r2SCAN+rVV10 with HSE06 band edges gives Te vacancy in RhGeTe3 (R-3) a number of singly occupied orbitals in the 0 charge state of 0.00 and a number of singly occupied orbitals in the -1 charge state of 1.